Calculated properties

crystal  space group  case  method  remark  result  lab value
Ra3Sr3SO5  Cm  -  LDA  -  me* 0.28 m_0  -
Mg2Pd2Al  Immm  +1% [001] uniaxial strain  EAM (force field)  doubtful: it relaxed to a cell whose proportions differ from the given one's by over 8%  mean atomic volume 19.3 Å³ per atom  -
CuAuCdGeS3Te  P1  under 1 GPa pressure  HSEsol  -  calculated minimum vertical band gap 0.843 eV  -
Mg2CdZn3Te6  P3m1  ε_biax = +0.8% in the (0001) plane  PET-OMat-S (machine-learned potential)  -  strain energy per atom 0.926 meV per atom; mean in-plane stress σ∥ (positive = tensile) 0.570 GPa  -
Ba3SrZn4O8  Pm  -  GGA-PBEsol  -  bulk modulus B0 102 GPa  -
Fr5HF4  I4/m  -  HSE06  -  calculated E_gap 3.82 eV  -
CoNi3  R-3m  +2.4% biaxial strain in the (0001) plane, other dimensions held  GGA-PBEsol  -  density of electronic states g(E) within roughly 0.2 eV on either side of the Fermi level 1.323 states/eV per atom; Fermi velocity averaged over the Fermi surface 2.776 10⁵ m/s; spin polarization near the Fermi level -74.38 %; largest on-site spin moment 1.748 Bohr magnetons; strain energy per atom 20.31 meV per atom; mean in-plane stress σ∥ (positive = tensile) 12.09 GPa  unstrained CoNi3 (Fm-3m): ordered moment 1.9 μB (for Co, neutron diffraction)
TaPd  P4/mmm  -  SevenNet-0 (machine-learned potential)  -  mean atomic volume 16.6 Å³ per atom  -